Simulation summary

With r2SCAN+rVV10, we obtain for the barium copper sulfide Ba<sub>2</sub>CuS<sub>3</sub> in Immm a mean net atomic charge of Ba from Bader analysis of 1.46 e, a mean net atomic charge of Cu from Bader analysis of 0.57 e and a mean net atomic charge of S from Bader analysis of -1.16 e.
With DFT (r2SCAN), we obtain for intermetallic BaAg<sub>2</sub>ZnSn in Imm2 an enthalpy of formation of -0.32 eV/atom.